First-principles data

r²SCAN+U predicts that Li₄NiSeO₆ (C2) has a local magnetic moment on Ni of 1.68 μB. r²SCAN predicts that YZrFe10 (Pmmm) has a local magnetic moment on Y of -0.36 μB and a local magnetic moment on Zr of -0.66 μB. r²SCAN+U gives Rb3Na2NpF9 (P-3m1) a local magnetic moment on Np of 2.57 μB. r²SCAN predicts that MnCo₅Ga₄ (P4/mmm) has a local magnetic moment on Mn of 3.30 μB. r²SCAN gives CaNi₄P₂ (R3̄m) a local magnetic moment on P of 0.05 μB. r²SCAN predicts that Ti2NbCo (P4/mmm) has a local magnetic moment on Ti of -0.11 μB, a local magnetic moment on Nb of -0.04 μB and a local magnetic moment on Co of 1.34 μB. r²SCAN predicts that ZrTaV₄ (F4̄3m) has a local magnetic moment on Zr of 0.10 μB and a local magnetic moment on V of 0.27 μB. r²SCAN predicts that TaFe (Pm3̄m) has a local magnetic moment on Ta of -0.31 μB and a local magnetic moment on Fe of 1.59 μB. r²SCAN gives TiAu4 (Immm) a local magnetic moment on Ti of 0.66 μB. r²SCAN gives VCo₂Pd (R3̄m) a local magnetic moment on Co of 1.49 μB and a local magnetic moment on Pd of 0.07 μB. r²SCAN+U+rVV10 gives CsTl₂MoBr₆ (P2₁/c) a local magnetic moment on Mo of 2.32 μB. r²SCAN gives Sc₂PtAl₃ (P6₃/mmc) a local magnetic moment on Sc of 0.32 μB and a local magnetic moment on Pt of 0.05 μB. r²SCAN+rVV10 predicts that AgNpBr6 (C2/m) has a local magnetic moment on Ag of -0.26 μB and a local magnetic moment on Np of 2.86 μB. r²SCAN+U predicts that CaBiMn₂O₆ (Pmn2₁) has a local magnetic moment on Mn of 3.15 μB. r²SCAN+rVV10 gives Pd2VSe6 (C2/m) a local magnetic moment on Pd of 0.04 μB and a local magnetic moment on V of 1.55 μB. r²SCAN+U gives Sr₃Co₂RuO₉ (P1) a local magnetic moment on Ru of 1.05 μB. r²SCAN+rVV10 gives Na3Ac2PuTe6 (C2/m) a local magnetic moment on Pu of 4.98 μB. r²SCAN gives SrRuO₃ (R3̄c) a local magnetic moment on Ru of 1.13 μB and a local magnetic moment on O of 0.17 μB. Experimentally, SrRuO3 (perovskite, Pnma) has an ordered moment of 1.4 μB (for Ru, neutron diffraction). r²SCAN+U predicts that AgFeO₃ (R3̄) has a local magnetic moment on Ag of -0.56 μB, a local magnetic moment on Fe of 3.71 μB and a local magnetic moment on O of -0.17 μB. r²SCAN predicts that CaLa₂Ni₉ (R3m) has a local magnetic moment on Ca of -0.04 μB. r²SCAN predicts that TiAgAl (Imma) has a local magnetic moment on Ti of 1.12 μB and a local magnetic moment on Ag of 0.04 μB. r²SCAN gives Ni₅Al (C2/m) a local magnetic moment on Al of -0.03 μB. r²SCAN gives TiCrSi (P6̄2m) a local magnetic moment on Ti of -0.45 μB and a local magnetic moment on Cr of 1.73 μB. r²SCAN+rVV10 gives Ba₄AuSe₃ (Pm3̄m) a local magnetic moment on Au of 0.13 μB.